DFT results

DFT-r2SCAN predicts that Sr2Pd4GaSn3 (No. 115) has a mean Bader effective charge QB of Sr of 1.43 e, a mean Bader effective charge QB of Pd of -0.89 e, a mean Bader effective charge QB of Ga of 0.17 e and a mean Bader effective charge QB of Sn of 0.17 e.

DFT-r2SCAN predicts that Sr3Ag7In2 (R-3m) has a mean Bader effective charge QB of Sr of 1.33 e, a mean Bader effective charge QB of Ag of -0.56 e and a mean Bader effective charge QB of In of -0.05 e.

r2SCAN+U+rVV10 gives In2VBr4 (Pbam) a mean Bader effective charge QB of In of 0.71 e, a mean Bader effective charge QB of V of 1.35 e and a mean Bader effective charge QB of Br of -0.69 e.

DFT-r2SCAN predicts that Na2PbO2 (Pbcn) has a mean Bader effective charge QB of Na of 0.86 e, a mean Bader effective charge QB of Pb of 0.99 e and a mean Bader effective charge QB of O of -1.35 e.

DFT-r2SCAN gives Sc2Ni15Ir2 (No. 166) a mean Bader effective charge QB of Sc of 1.70 e, a mean Bader effective charge QB of Ni of -0.15 e and a mean Bader effective charge QB of Ir of -0.60 e.

DFT-r2SCAN gives Ba2Pd6SiB (No. 166) a mean Bader effective charge QB of Ba of 1.28 e, a mean Bader effective charge QB of Pd of -0.46 e, a mean Bader effective charge QB of Si of 0.21 e and a mean Bader effective charge QB of B of -0.03 e.

DFT-r2SCAN predicts that MgIn2 (No. 71) has a mean Bader effective charge QB of Mg of 1.38 e and a mean Bader effective charge QB of In of -0.69 e.

DFT-r2SCAN gives HfRhCuIn (No. 216) a mean Bader effective charge QB of Hf of 1.63 e, a mean Bader effective charge QB of Rh of -1.39 e, a mean Bader effective charge QB of Cu of -0.45 e and a mean Bader effective charge QB of In of 0.21 e.

DFT-r2SCAN gives SrNiSn3 (No. 31) a mean Bader effective charge QB of Sr of 1.33 e, a mean Bader effective charge QB of Ni of -0.63 e and a mean Bader effective charge QB of Sn of -0.24 e.

DFT-r2SCAN gives ScMgSn (No. 62) a mean Bader effective charge QB of Sc of 1.40 e, a mean Bader effective charge QB of Mg of 1.46 e and a mean Bader effective charge QB of Sn of -2.86 e.

r2SCAN+rVV10 gives K4CaU3S12 (Im-3m) a mean Bader effective charge QB of K of 0.87 e, a mean Bader effective charge QB of Ca of 1.50 e, a mean Bader effective charge QB of U of 2.17 e and a mean Bader effective charge QB of S of -0.96 e.

r2SCAN+U gives AgNiPuO6 (P-31c) a mean Bader effective charge QB of Ag of 1.27 e, a mean Bader effective charge QB of Ni of 1.39 e, a mean Bader effective charge QB of Pu of 2.73 e and a mean Bader effective charge QB of O of -0.90 e.

DFT-r2SCAN predicts that MgPd3In3 (No. 166) has a mean Bader effective charge QB of Mg of 1.58 e, a mean Bader effective charge QB of Pd of -0.94 e and a mean Bader effective charge QB of In of 0.41 e.

DFT-r2SCAN gives Ti2TaMn2 (No. 63) a mean Bader effective charge QB of Ti of 1.00 e, a mean Bader effective charge QB of Ta of 0.24 e and a mean Bader effective charge QB of Mn of -1.12 e.

DFT-r2SCAN predicts that CsUNbO6 (P21/c) has a mean Bader effective charge QB of Cs of 0.92 e, a mean Bader effective charge QB of U of 3.05 e, a mean Bader effective charge QB of Nb of 2.72 e and a mean Bader effective charge QB of O of -1.12 e.

r2SCAN+rVV10 gives RbNaSiS3 (No. 2) a mean Bader effective charge QB of Rb of 0.83 e, a mean Bader effective charge QB of Na of 0.87 e, a mean Bader effective charge QB of Si of 2.69 e and a mean Bader effective charge QB of S of -1.46 e.